Calculated properties

r²SCAN+rVV10 predicts that a top Sn atom (originally bonded to 5 O and 1 F) carrying 2 HCOO (the surface has 2 F fewer) on surface-fluorinated rutile-type SnO2(110) with an areal F density of 9.3 nm⁻² (surface area of 1.29 nm² per cell) (remark: a state may be metastable; sensitive to the slab's thickness) has a QTAIM charge of the Sn atom of 2.62 e, a Σq_Bader over the ligands of -1.26 e, an outward relaxation of the Sn atom of 0.13 Å, a minimum bond length of the Sn atom to the surface of 2.06 Å and a number of surface bonds retained by the Sn atom of 5.